Calculated properties

When a neutral Ti-on-Zr antisite in ZrTi3Fe4 [P4/mmm] (32-site supercell, all Δμ = 0 relative to the elemental phases) is calculated with r²SCAN, the defect formation enthalpy ΔHf is -0.7 eV.
When a neutral Ge vacancy defect (site 13 of 15) in Ge15Si [Cm] (64-site supercell, μ_Ge at the Ge-rich limit) is calculated with SOGGA11 (remark: doubtful: it includes the strain energy of another functional's geometry), the defect formation enthalpy ΔHf is 1.7 eV.
We ran rev-vdW-DF2 on neutral interstitial H in RbBeCl3 [C2/m] (30-site supercell, all Δμ = 0 relative to the elemental phases) (remark: doubtful: it includes the strain energy of another functional's geometry) and found that its defect formation enthalpy ΔHf is 2.4 eV.
We ran PET-MAD-S 1.6 (machine-learned potential) on a neutral Mo vacancy (3-fold site) in Zr2Mo2C3 [R3m] (28-atom cell, from the pure elements) and found that its defect formation enthalpy ΔHf is 2.9 eV.